Calculated properties

crystal, space group, case, method, result
ZnSiSb2, P3m1, -, DFT-PBE, "near-Fermi-level density of states (DOS, window half-width ≈ 0.2 eV) 0.308 states/eV per atom; average Fermi velocity 3.857 10⁵ m/s"
WCSe, -, 2D form, DFT-PBEsol, work function Φ 4.1 eV
orthorhombic zinc germanium dinitride, Pna2_1, -1.5% axial strain in the [010] direction, DFT-PBE, hole eff. mass (directional harmonic avg.) 0.468 m_0; E_strain 2.100 meV per atom; applied uniaxial stress (σ > 0 for tension) -3.718 GPa
LiSbSe2, I4_1/amd, -, DFT-PBEsol, cell volume per atom 22 Å³/atom